Relaxed structures from a DFT study of Nb on Sn's site in free-standing monolayer 1T-SnS2

They can include metastable forms and reference structures, such as a clean host or a free molecule. Learned potentials proposed many of the starting structures, and made any amorphous part.

A slab (NbS72Sn35, charge -2, net moment 1 μB), relaxed in r2SCAN+rVV10:
108
Lattice="21.931 0 0 -10.9655 18.9928 0 0 0 19" pbc="T T F"
S 5.515 1.063 8.022
S 9.142 1.051 8.028
S 12.797 1.054 8.041
S 16.415 1.051 8.039
S -0.017 4.234 8.011
S 3.677 4.241 8.02
S 7.316 4.223 8.03
S 10.974 4.225 8.041
S 14.616 4.217 8.044
S 18.268 4.229 8.033
S -1.833 7.389 8.02
S 1.832 7.395 8.016
S 5.481 7.394 8.027
S 9.147 7.394 8.042
S 12.791 7.387 8.045
S 16.45 7.39 8.034
S -3.66 10.549 8.022
S 10.961 10.55 8.049
S 0.001 10.556 8.019
S 3.648 10.551 8.027
S 7.312 10.556 8.044
S 14.623 10.553 8.038
S -5.484 13.713 8.027
S -1.822 13.716 8.021
S 1.819 13.713 8.029
S 5.476 13.713 8.042
S 9.118 13.694 8.044
S 12.798 13.706 8.039
S -7.303 16.856 8.016
S -3.646 16.881 8.021
S -0.004 16.874 8.027
S 3.647 16.878 8.041
S 7.263 16.852 8.023
S 1.776 1.025 8.079
S 20.143 1.033 8.077
S 10.966 16.925 8.078
Nb -0.001 -0.001 9.501
Sn 3.643 0.006 9.502
Sn 7.306 0.004 9.489
Sn 10.966 0 9.499
Sn -1.815 3.144 9.501
Sn 1.825 3.15 9.498
Sn 5.477 3.162 9.491
Sn 9.138 3.164 9.5
Sn 12.799 3.162 9.51
Sn 16.461 3.154 9.508
Sn -3.65 6.32 9.494
Sn 0.003 6.313 9.483
Sn 3.656 6.324 9.486
Sn 7.309 6.331 9.499
Sn 10.967 6.332 9.511
Sn 14.626 6.328 9.508
Sn -5.483 9.496 9.497
Sn -1.827 9.49 9.484
Sn 1.827 9.489 9.484
Sn 5.483 9.496 9.499
Sn 9.138 9.504 9.514
Sn 12.792 9.504 9.512
Sn -7.316 12.673 9.501
Sn -3.66 12.665 9.487
Sn -0.001 12.661 9.487
Sn 3.656 12.661 9.5
Sn 7.31 12.668 9.515
Sn 10.962 12.681 9.515
Sn -9.148 15.849 9.504
Sn -5.495 15.839 9.49
Sn -1.833 15.831 9.487
Sn 1.827 15.828 9.499
Sn 5.487 15.831 9.511
Sn 9.136 15.844 9.509
Sn 3.66 18.99 9.511
Sn 7.323 18.985 9.507
S -0.002 2.068 10.929
S 0.004 8.444 10.948
S -9.179 17.959 10.931
S 9.189 17.968 10.932
S 3.702 2.143 10.981
S 7.319 2.115 10.96
S 10.969 2.119 10.971
S 14.61 2.113 10.978
S 18.267 2.139 10.986
S -1.833 5.289 10.96
S 1.846 5.301 10.957
S 5.489 5.281 10.959
S 9.147 5.281 10.97
S 12.789 5.277 10.976
S 16.449 5.282 10.97
S -3.658 8.44 10.956
S 3.653 8.437 10.955
S 7.318 8.441 10.972
S 10.965 8.437 10.978
S 14.626 8.444 10.972
S -5.484 11.602 10.96
S -1.826 11.605 10.951
S 1.818 11.599 10.956
S 5.484 11.598 10.973
S 9.134 11.597 10.983
S 12.799 11.604 10.976
S -7.301 14.762 10.966
S -3.649 14.774 10.953
S -0.009 14.768 10.957
S 3.648 14.769 10.971
S 7.287 14.751 10.983
S 10.982 14.758 10.989
S -5.448 17.94 10.963
S -1.831 17.938 10.958
S 1.822 17.942 10.971
S 5.449 17.929 10.982

A slab (NbS72Sn35, charge -2, net moment 3 μB), relaxed in r2SCAN+rVV10:
108
Lattice="21.931 0 0 -10.9655 18.9928 0 0 0 19" pbc="T T F"
S 5.507 1.066 8.036
S 9.143 1.057 8.037
S 12.788 1.057 8.035
S 16.425 1.065 8.033
S 3.676 4.236 8.036
S 7.314 4.222 8.047
S 10.965 4.217 8.043
S 14.617 4.223 8.044
S 18.257 4.236 8.034
S -0.001 4.256 8.015
S -1.827 7.397 8.026
S 1.827 7.397 8.026
S 5.487 7.389 8.036
S 9.134 7.387 8.043
S 12.796 7.388 8.042
S 16.444 7.389 8.035
S 7.309 10.546 8.035
S 10.965 10.547 8.044
S 14.622 10.546 8.036
S -3.652 10.553 8.027
S 0 10.551 8.02
S 3.652 10.552 8.026
S -5.473 13.712 8.026
S -1.829 13.718 8.02
S 1.828 13.717 8.019
S 5.473 13.711 8.023
S 9.134 13.691 8.032
S 12.797 13.691 8.033
S -7.279 16.866 8.016
S -3.645 16.877 8.026
S -0.001 16.88 8.026
S 3.645 16.877 8.023
S 7.28 16.865 8.011
S 1.801 1.042 8.072
S 20.131 1.042 8.07
S 10.966 16.914 8.071
Nb 0.001 -0.001 9.498
Sn 3.636 0.001 9.503
Sn 7.304 0 9.501
Sn 10.966 0 9.499
Sn 14.629 0 9.498
Sn 18.297 0 9.499
Sn -1.817 3.148 9.501
Sn 1.816 3.15 9.503
Sn 5.471 3.159 9.512
Sn 9.135 3.163 9.51
Sn 12.797 3.163 9.508
Sn 16.46 3.159 9.507
Sn -3.651 6.324 9.499
Sn 0 6.318 9.492
Sn 3.652 6.324 9.5
Sn 7.307 6.329 9.51
Sn 10.966 6.331 9.512
Sn 14.624 6.329 9.508
Sn -5.483 9.496 9.499
Sn -1.828 9.492 9.489
Sn 1.828 9.493 9.489
Sn 5.483 9.496 9.499
Sn 9.138 9.5 9.508
Sn 12.793 9.5 9.507
Sn -7.314 12.668 9.499
Sn -3.659 12.664 9.49
Sn 0 12.662 9.485
Sn 3.658 12.664 9.488
Sn 7.313 12.668 9.498
Sn 10.965 12.675 9.508
Sn -9.146 15.844 9.501
Sn -5.493 15.834 9.491
Sn -1.831 15.829 9.49
Sn 1.831 15.829 9.488
Sn 5.494 15.834 9.487
Sn 9.146 15.844 9.499
S -0.001 2.079 10.93
S -9.167 17.954 10.93
S 9.165 17.953 10.929
S 3.685 2.129 10.989
S 7.321 2.116 10.976
S 10.966 2.113 10.972
S 14.612 2.116 10.972
S 18.246 2.128 10.985
S -1.832 5.301 10.966
S 1.831 5.303 10.967
S 5.493 5.282 10.975
S 9.138 5.276 10.978
S 12.794 5.275 10.977
S 16.438 5.281 10.972
S -3.656 8.447 10.962
S 0 8.447 10.954
S 3.655 8.448 10.962
S 7.313 8.441 10.971
S 10.965 8.442 10.977
S 14.618 8.44 10.97
S -5.478 11.603 10.962
S -1.83 11.605 10.954
S 1.831 11.605 10.954
S 5.478 11.604 10.961
S 9.137 11.596 10.972
S 12.793 11.595 10.973
S 10.964 14.737 10.984
S -7.288 14.755 10.967
S -3.65 14.769 10.954
S 0 14.776 10.954
S 3.651 14.77 10.951
S 7.288 14.756 10.963
S -5.457 17.928 10.968
S -1.821 17.935 10.963
S 1.823 17.935 10.961
S 5.459 17.927 10.964

A slab (NbS72Sn35, charge -2, net moment 1 μB), relaxed in HSE06:
108
Lattice="21.9573 0 0 -10.9787 19.0156 0 0 0 19" pbc="T T F"
S 12.804 1.059 8.048
S 16.431 1.059 8.037
S -3.66 10.558 8.048
S 0 10.562 8.046
S 3.649 10.553 8.042
S 7.316 10.558 8.045
S 10.975 10.557 8.049
S -5.485 13.73 8.045
S -1.826 13.732 8.041
S 1.814 13.725 8.032
S 5.477 13.723 8.026
S 9.13 13.712 8.029
S 12.821 13.726 8.041
S -7.301 16.877 8.033
S -3.65 16.905 8.048
S -0.011 16.895 8.038
S 3.642 16.899 8.027
S 7.272 16.868 8
S 1.794 1.042 8.103
S 20.166 1.048 8.08
S 5.525 1.07 8.066
S 9.147 1.056 8.059
S -0.008 4.239 8.051
S 3.68 4.243 8.073
S 7.32 4.224 8.073
S 10.98 4.227 8.064
S 14.632 4.222 8.058
S 18.294 4.237 8.056
S -1.832 7.397 8.055
S 1.836 7.399 8.058
S 5.484 7.395 8.061
S 9.152 7.396 8.062
S 12.804 7.394 8.058
S 16.474 7.399 8.056
S 14.644 10.563 8.05
S 10.986 16.938 8.067
Nb -0.001 0 9.492
Sn 3.641 0.006 9.519
Sn 7.314 0.003 9.512
Sn 10.978 0 9.5
Sn 1.826 3.144 9.529
Sn 20.142 3.14 9.51
Sn 5.483 3.164 9.529
Sn 9.148 3.167 9.52
Sn 12.814 3.165 9.509
Sn 16.482 3.155 9.504
Sn -3.654 6.325 9.507
Sn 0.003 6.316 9.51
Sn 3.659 6.329 9.518
Sn 7.318 6.338 9.519
Sn 10.98 6.339 9.513
Sn 14.643 6.334 9.508
Sn -5.49 9.507 9.501
Sn -1.829 9.499 9.5
Sn 1.829 9.499 9.499
Sn 5.489 9.507 9.5
Sn 9.149 9.516 9.503
Sn 12.807 9.516 9.502
Sn -7.326 12.69 9.495
Sn -3.665 12.681 9.494
Sn -0.002 12.676 9.488
Sn 3.66 12.677 9.482
Sn 7.319 12.686 9.483
Sn 10.975 12.7 9.491
Sn 1.83 15.848 9.481
Sn -9.162 15.876 9.49
Sn -5.504 15.86 9.497
Sn -1.836 15.85 9.492
Sn 5.495 15.851 9.471
Sn 9.152 15.871 9.471
Sn 3.664 19.012 9.489
Sn 7.337 19.008 9.481
S -0.009 2.071 10.929
S -5.495 11.617 10.947
S -1.826 11.622 10.944
S 1.826 11.62 10.939
S 5.494 11.62 10.939
S 9.142 11.616 10.944
S 12.809 11.618 10.947
S -7.316 14.779 10.946
S -3.654 14.793 10.944
S -0.002 14.788 10.937
S 3.659 14.792 10.927
S 7.298 14.773 10.928
S 10.985 14.777 10.948
S 5.454 17.945 10.934
S -9.192 17.969 10.916
S 1.831 17.959 10.941
S 9.188 17.976 10.895
S 3.706 2.147 11
S 7.336 2.117 10.974
S 10.989 2.12 10.962
S 14.628 2.11 10.953
S 18.28 2.138 10.967
S -1.842 5.289 10.961
S 1.847 5.303 10.972
S 5.501 5.292 10.975
S 9.164 5.29 10.969
S 12.804 5.283 10.96
S 16.464 5.284 10.957
S -3.665 8.452 10.952
S 0.003 8.458 10.953
S 3.662 8.457 10.956
S 7.329 8.463 10.959
S 10.978 8.453 10.956
S 14.638 8.457 10.954
S -5.454 17.956 10.964
S -1.826 17.957 10.953

A slab (NbS72Sn35, charge -2, net moment 3 μB), relaxed in HSE06:
108
Lattice="21.9573 0 0 -10.9787 19.0156 0 0 0 19" pbc="T T F"
S 0 4.267 8.016
S -1.836 7.407 8.034
S 1.836 7.407 8.034
S -3.66 10.563 8.035
S 0 10.568 8.025
S 3.661 10.564 8.035
S -5.482 13.722 8.033
S -1.826 13.731 8.024
S 1.827 13.731 8.025
S 5.483 13.722 8.035
S -7.283 16.882 8.014
S -3.646 16.902 8.032
S 0.001 16.903 8.034
S 3.647 16.902 8.034
S 7.284 16.882 8.016
S 1.81 1.046 8.077
S 20.146 1.047 8.078
S 5.518 1.066 8.055
S 9.155 1.06 8.057
S 12.803 1.06 8.058
S 16.44 1.066 8.057
S 3.682 4.246 8.056
S 7.324 4.229 8.074
S 10.979 4.229 8.076
S 14.634 4.229 8.075
S 18.276 4.246 8.057
S 5.495 7.399 8.058
S 9.152 7.394 8.076
S 12.806 7.394 8.077
S 16.462 7.398 8.059
S 7.319 10.558 8.059
S 10.979 10.559 8.076
S 14.638 10.557 8.059
S 9.143 13.704 8.057
S 12.815 13.704 8.057
S 10.978 16.924 8.078
Nb 0 0 9.499
Sn 3.625 0 9.499
Sn 7.308 0 9.498
Sn 10.979 0 9.499
Sn 14.65 0 9.5
Sn 18.333 0 9.501
Sn -1.812 3.139 9.501
Sn 1.812 3.139 9.5
Sn 5.471 3.159 9.521
Sn 9.144 3.166 9.52
Sn 12.814 3.166 9.521
Sn 16.487 3.159 9.523
Sn -3.653 6.328 9.501
Sn 0 6.317 9.478
Sn 3.654 6.328 9.5
Sn 7.314 6.335 9.521
Sn 10.979 6.338 9.529
Sn 14.644 6.335 9.522
Sn -5.489 9.508 9.5
Sn -1.83 9.501 9.478
Sn 1.83 9.501 9.478
Sn 5.49 9.508 9.5
Sn 9.149 9.514 9.522
Sn 12.809 9.514 9.522
Sn -7.325 12.687 9.5
Sn -3.665 12.68 9.477
Sn 0 12.677 9.471
Sn 3.665 12.68 9.479
Sn 7.325 12.687 9.501
Sn 10.979 12.698 9.523
Sn -1.835 15.849 9.477
Sn 1.836 15.849 9.478
Sn -9.166 15.876 9.5
Sn -5.507 15.857 9.476
Sn 5.508 15.857 9.479
Sn 9.166 15.876 9.501
S 0 2.091 10.922
S -1.836 5.311 10.944
S 1.836 5.311 10.944
S -3.659 8.458 10.942
S 0 8.457 10.925
S 3.66 8.458 10.942
S -5.483 11.618 10.941
S -1.827 11.622 10.923
S 1.827 11.622 10.924
S 5.483 11.617 10.942
S -7.296 14.77 10.943
S -3.654 14.787 10.924
S 0 14.787 10.923
S 3.655 14.787 10.925
S 7.297 14.77 10.945
S -5.46 17.95 10.942
S 5.461 17.95 10.944
S -9.167 17.971 10.922
S -1.824 17.956 10.94
S 1.824 17.956 10.941
S 9.169 17.97 10.922
S 3.696 2.134 10.984
S 7.333 2.113 10.965
S 10.979 2.112 10.964
S 14.625 2.113 10.966
S 18.262 2.134 10.985
S 5.497 5.293 10.965
S 9.152 5.284 10.974
S 12.805 5.284 10.975
S 16.461 5.294 10.967
S 10.979 8.447 10.976
S 7.318 8.452 10.965
S 14.639 8.452 10.966
S 9.143 11.609 10.967
S 12.815 11.609 10.967
S 10.979 14.748 10.986

A slab (NbS72Sn35, charge +1), relaxed in HSE06:
108
Lattice="21.9573 0 0 -10.9787 19.0156 0 0 0 19" pbc="T T F"
S 5.49 1.068 7.952
S 9.149 1.052 7.965
S 12.812 1.052 7.967
S 16.472 1.068 7.96
S 0 4.163 8.032
S 3.668 4.217 7.954
S 7.327 4.229 7.952
S 10.981 4.225 7.955
S 14.634 4.228 7.957
S 18.29 4.217 7.96
S -1.818 7.376 7.99
S 1.819 7.377 7.988
S 5.486 7.394 7.964
S 9.15 7.394 7.953
S 12.81 7.394 7.955
S 16.474 7.394 7.968
S -3.656 10.565 7.983
S 0.001 10.56 7.99
S 3.657 10.566 7.981
S 7.318 10.568 7.964
S 10.98 10.556 7.952
S 14.642 10.566 7.965
S -1.832 13.735 7.989
S 1.834 13.735 7.99
S 9.162 13.731 7.955
S 12.799 13.727 7.952
S -5.498 13.752 7.988
S 5.5 13.752 7.988
S -7.374 16.934 8.03
S -3.68 16.901 7.987
S 0.001 16.899 7.983
S 3.682 16.902 7.99
S 7.374 16.934 8.032
S 1.667 0.962 8.205
S 20.289 0.963 8.207
S 10.98 17.092 8.206
Sn 7.329 0.002 9.419
Sn 10.98 -0.001 9.422
Sn 14.632 0.002 9.424
Sn 18.272 0.049 9.413
Sn 3.69 0.051 9.403
Sn 1.885 3.168 9.409
Sn 5.518 3.186 9.407
Sn 9.157 3.172 9.408
Sn 12.802 3.171 9.411
Sn 16.442 3.184 9.414
Sn 20.073 3.167 9.413
Sn 3.666 6.344 9.419
Sn 7.326 6.344 9.407
Sn 10.98 6.338 9.408
Sn 14.633 6.343 9.411
Sn 18.293 6.343 9.424
Sn -5.487 9.507 9.422
Sn -1.827 9.507 9.438
Sn 1.83 9.507 9.437
Sn 5.49 9.508 9.419
Sn 9.148 9.499 9.407
Sn 12.811 9.499 9.408
Sn 10.978 12.644 9.407
Sn -3.658 12.677 9.437
Sn 0.001 12.676 9.442
Sn 3.66 12.678 9.437
Sn 7.318 12.669 9.42
Sn 14.641 12.667 9.419
Sn -1.829 15.845 9.437
Sn 1.832 15.845 9.438
Sn 9.178 15.799 9.409
Sn 12.78 15.794 9.403
Sn 0.001 6.333 9.456
Sn -5.492 15.848 9.454
Sn 5.495 15.848 9.457
Nb -10.975 19.014 10.061
S 3.678 2.121 10.885
S 7.321 2.115 10.861
S 10.978 2.114 10.865
S 14.637 2.115 10.867
S 18.281 2.123 10.893
S -1.836 5.251 10.882
S 1.84 5.251 10.879
S 5.494 5.282 10.862
S 9.149 5.282 10.858
S 12.808 5.282 10.86
S 16.465 5.282 10.867
S -3.659 8.445 10.88
S 0.002 8.444 10.894
S 3.662 8.445 10.876
S 7.321 8.45 10.862
S 10.979 8.451 10.858
S 14.637 8.451 10.865
S -5.494 11.623 10.878
S -1.831 11.619 10.889
S 1.833 11.619 10.888
S 5.496 11.622 10.877
S 9.152 11.617 10.862
S 12.807 11.618 10.862
S -7.35 14.799 10.876
S -3.666 14.794 10.893
S 0.001 14.792 10.889
S 3.667 14.793 10.894
S 7.351 14.796 10.879
S 10.981 14.77 10.885
S -5.512 17.982 10.876
S -1.834 17.962 10.877
S 1.835 17.962 10.879
S 5.513 17.98 10.882
S 0 2.104 11.046
S -9.158 17.966 11.048
S 9.157 17.963 11.046

A slab (NbS72Sn35, net moment 1 μB), relaxed in HSE06:
108
Lattice="21.9573 0 0 -10.9787 19.0156 0 0 0 19" pbc="T T F"
S 10.976 16.899 7.957
S 1.841 1.046 8.098
S 20.117 1.046 8.086
S 5.509 1.056 8.116
S 9.154 1.058 8.127
S 12.804 1.057 8.126
S 16.449 1.056 8.112
S 0 4.22 8.131
S 3.646 4.223 8.139
S 7.32 4.229 8.125
S 10.979 4.228 8.125
S 14.638 4.229 8.124
S 18.313 4.222 8.137
S -1.826 7.391 8.138
S 1.827 7.391 8.139
S 5.485 7.394 8.131
S 9.148 7.398 8.122
S 12.81 7.398 8.121
S 16.473 7.394 8.131
S -3.655 10.56 8.134
S 0 10.561 8.138
S 3.654 10.56 8.134
S 7.315 10.567 8.12
S 10.979 10.567 8.103
S 14.642 10.567 8.121
S -5.478 13.73 8.126
S -1.827 13.73 8.134
S 1.826 13.73 8.134
S 5.476 13.728 8.125
S 9.136 13.747 8.099
S 12.82 13.75 8.101
S -7.3 16.879 8.095
S -3.652 16.901 8.125
S -0.001 16.902 8.13
S 3.649 16.9 8.123
S 7.295 16.877 8.09
Nb 10.976 18.907 9.228
Sn 10.979 12.691 9.529
Sn 9.108 15.864 9.548
Sn 7.314 19.013 9.544
Sn 3.666 0 9.551
Sn 7.323 0.003 9.575
Sn 10.979 0.003 9.58
Sn 14.635 0.003 9.573
Sn -1.805 3.158 9.6
Sn 1.807 3.16 9.603
Sn 5.486 3.171 9.57
Sn 9.148 3.172 9.577
Sn 12.81 3.172 9.576
Sn 16.474 3.169 9.567
Sn -3.656 6.33 9.586
Sn 0 6.333 9.591
Sn 3.657 6.331 9.587
Sn 7.319 6.341 9.576
Sn 10.979 6.343 9.571
Sn 14.64 6.341 9.575
Sn -5.487 9.506 9.579
Sn -1.829 9.502 9.588
Sn 1.828 9.502 9.588
Sn 5.487 9.506 9.579
Sn 9.15 9.515 9.564
Sn 12.808 9.515 9.564
Sn -7.314 12.68 9.566
Sn -3.656 12.673 9.583
Sn -0.001 12.674 9.586
Sn 3.655 12.672 9.583
Sn 7.314 12.679 9.565
Sn -5.476 15.844 9.573
Sn -1.827 15.846 9.581
Sn 1.826 15.846 9.58
Sn 5.474 15.843 9.571
Sn -9.11 15.866 9.552
S 0 1.983 10.91
S 10.978 14.852 10.948
S -9.247 18.018 10.882
S 9.246 18.016 10.878
S 3.658 2.112 11.015
S 7.317 2.117 11.025
S 10.98 2.118 11.028
S 14.642 2.116 11.023
S 18.304 2.109 11.01
S -1.825 5.278 11.041
S 1.826 5.28 11.043
S 5.495 5.281 11.029
S 9.152 5.289 11.024
S 12.807 5.288 11.024
S 16.464 5.279 11.027
S -3.662 8.448 11.034
S 3.662 8.449 11.035
S 0 8.45 11.04
S 7.326 8.461 11.023
S 10.979 8.464 11.016
S 14.632 8.46 11.023
S -5.495 11.622 11.027
S -1.831 11.619 11.037
S 1.83 11.619 11.037
S 5.494 11.622 11.026
S 9.161 11.643 11.002
S 12.796 11.643 11.003
S -7.317 14.795 11.02
S -3.658 14.79 11.031
S 0 14.79 11.034
S 3.657 14.79 11.03
S 7.316 14.795 11.018
S -5.495 17.959 11.015
S -1.831 17.961 11.029
S 1.831 17.961 11.028
S 5.495 17.958 11.012

A slab (NbS72Sn35, net moment 1 μB), relaxed in HSE06:
108
Lattice="21.9573 0 0 -10.9787 19.0156 0 0 0 19" pbc="T T F"
S 5.487 1.061 7.988
S 9.146 1.054 7.984
S 12.807 1.054 7.976
S 16.469 1.059 7.961
S 0.001 4.221 7.991
S 3.66 4.223 7.99
S 7.323 4.229 7.98
S 10.98 4.225 7.977
S 14.637 4.227 7.97
S 18.296 4.222 7.961
S -1.826 7.399 7.98
S 1.826 7.395 7.984
S 5.489 7.396 7.981
S 9.15 7.395 7.979
S 12.809 7.394 7.977
S 16.47 7.397 7.976
S -3.664 10.573 7.987
S -0.005 10.569 7.986
S 3.654 10.566 7.981
S 7.318 10.564 7.98
S 10.978 10.56 7.978
S 14.639 10.568 7.983
S -1.84 13.739 7.994
S 1.822 13.734 7.986
S 5.485 13.735 7.981
S 9.15 13.733 7.986
S 12.803 13.733 7.984
S -5.501 13.753 8.003
S -7.369 16.933 8.049
S -3.682 16.904 8.004
S -0.011 16.902 7.987
S 3.656 16.897 7.978
S 7.32 16.903 7.986
S 1.733 1.002 8.119
S 20.24 0.991 8.087
S 10.977 17.015 8.114
Sn 7.318 0.006 9.443
Sn 10.98 0.001 9.432
Sn 14.644 -0.001 9.42
Sn 18.315 0.015 9.396
Sn 20.124 3.144 9.397
Sn 5.499 3.18 9.434
Sn 9.155 3.171 9.43
Sn 12.813 3.168 9.424
Sn 16.472 3.167 9.414
Sn -3.655 6.333 9.421
Sn -0.002 6.335 9.438
Sn 3.66 6.344 9.433
Sn 7.321 6.342 9.431
Sn 10.981 6.337 9.429
Sn 14.642 6.335 9.424
Sn -5.489 9.506 9.432
Sn -1.832 9.508 9.434
Sn 1.826 9.508 9.433
Sn 5.486 9.509 9.429
Sn 9.148 9.505 9.43
Sn 12.81 9.503 9.429
Sn -3.666 12.681 9.445
Sn -0.004 12.679 9.44
Sn 3.657 12.679 9.432
Sn 7.314 12.674 9.43
Sn 10.974 12.665 9.431
Sn 14.632 12.676 9.441
Sn -1.837 15.849 9.445
Sn 1.828 15.848 9.434
Sn 5.49 15.849 9.435
Sn 9.148 15.838 9.445
Sn 12.773 15.825 9.448
Sn 3.662 0.041 9.455
Sn 1.837 3.173 9.453
Sn -5.502 15.854 9.473
Nb -10.887 18.966 9.768
S 0.016 2.115 10.909
S 3.692 2.122 10.911
S 7.328 2.121 10.884
S 10.985 2.115 10.879
S 14.646 2.113 10.869
S 18.307 2.108 10.869
S -1.834 5.264 10.866
S 1.839 5.296 10.89
S 5.495 5.289 10.884
S 9.153 5.284 10.88
S 12.812 5.28 10.875
S 16.471 5.275 10.869
S -3.661 8.446 10.878
S 10.98 8.449 10.879
S 14.639 8.446 10.878
S -0.003 8.451 10.884
S 3.66 8.455 10.882
S 7.319 8.452 10.88
S -5.495 11.62 10.888
S -1.834 11.621 10.889
S 1.828 11.621 10.885
S 5.486 11.618 10.881
S 9.146 11.615 10.882
S 12.805 11.611 10.882
S -7.34 14.79 10.902
S -3.664 14.792 10.903
S -0.002 14.793 10.889
S 3.658 14.792 10.883
S 7.312 14.775 10.886
S 10.988 14.763 10.905
S 9.153 17.943 10.898
S -5.497 17.976 10.905
S -1.831 17.964 10.889
S 1.834 17.963 10.878
S 5.501 17.971 10.865
S -9.144 17.96 11.039

A slab (NbS72Sn35, charge -1, net moment 2 μB), relaxed in HSE06:
108
Lattice="21.9573 0 0 -10.9787 19.0156 0 0 0 19" pbc="T T F"
S 5.509 1.059 8.044
S 3.673 4.241 8.044
S -0.001 4.252 8.025
S -1.832 7.404 8.044
S 1.833 7.405 8.042
S -3.66 10.562 8.047
S 0.001 10.566 8.043
S 3.662 10.563 8.047
S -5.481 13.725 8.039
S -1.826 13.731 8.041
S 1.828 13.732 8.043
S 5.483 13.726 8.042
S 9.143 13.715 8.045
S 12.816 13.715 8.044
S -7.296 16.889 8.022
S -3.648 16.9 8.039
S 0.002 16.904 8.048
S 3.65 16.901 8.044
S 7.296 16.89 8.026
S 1.815 1.046 8.06
S 20.143 1.047 8.064
S 9.157 1.06 8.06
S 12.804 1.06 8.063
S 16.45 1.06 8.051
S 7.329 4.23 8.066
S 10.981 4.228 8.078
S 14.632 4.229 8.072
S 18.286 4.24 8.051
S 5.497 7.398 8.059
S 9.153 7.393 8.076
S 12.808 7.392 8.078
S 16.463 7.397 8.063
S 7.32 10.557 8.059
S 10.98 10.554 8.066
S 14.639 10.555 8.06
S 10.979 16.921 8.06
Nb 0.001 0 9.476
Sn 3.641 0 9.481
Sn 7.314 -0.001 9.496
Sn 10.98 -0.001 9.508
Sn 14.645 -0.001 9.503
Sn 18.319 0 9.487
Sn -1.819 3.151 9.486
Sn 1.82 3.151 9.481
Sn 5.481 3.164 9.5
Sn 9.147 3.167 9.521
Sn 12.812 3.167 9.525
Sn 16.478 3.164 9.509
Sn -3.655 6.333 9.502
Sn 0.001 6.327 9.488
Sn 3.657 6.333 9.497
Sn 7.317 6.337 9.519
Sn 10.98 6.338 9.532
Sn 14.642 6.337 9.525
Sn -5.488 9.507 9.508
Sn -1.829 9.504 9.493
Sn 1.831 9.504 9.493
Sn 5.49 9.508 9.506
Sn 9.15 9.511 9.52
Sn 12.809 9.511 9.521
Sn -7.321 12.681 9.497
Sn -3.661 12.678 9.491
Sn 0.001 12.677 9.491
Sn 3.663 12.678 9.493
Sn 7.323 12.682 9.498
Sn 10.979 12.687 9.501
Sn -1.832 15.847 9.491
Sn 1.834 15.847 9.494
Sn -9.158 15.862 9.481
Sn -5.498 15.851 9.483
Sn 5.5 15.851 9.488
Sn 9.16 15.863 9.482
S 0.003 2.087 10.897
S 3.675 2.121 10.946
S -1.832 5.291 10.941
S 1.836 5.29 10.937
S 0.001 8.452 10.94
S 3.66 8.453 10.949
S -5.486 11.621 10.948
S -1.829 11.621 10.941
S 1.83 11.621 10.941
S 5.488 11.62 10.949
S -7.312 14.781 10.935
S -3.659 14.79 10.936
S 0 14.789 10.941
S 3.66 14.789 10.94
S 7.315 14.781 10.938
S 10.98 14.772 10.947
S -9.169 17.971 10.895
S -5.478 17.957 10.935
S -1.828 17.957 10.948
S 5.48 17.957 10.941
S 9.172 17.97 10.898
S 7.322 2.112 10.956
S 10.978 2.11 10.969
S 14.636 2.112 10.963
S 18.285 2.121 10.953
S 5.491 5.283 10.956
S 9.149 5.282 10.974
S 12.809 5.282 10.978
S 16.468 5.284 10.963
S -3.658 8.454 10.951
S 7.318 8.452 10.966
S 10.979 8.452 10.975
S 14.641 8.453 10.969
S 9.149 11.618 10.957
S 12.81 11.619 10.957
S 1.828 17.956 10.951
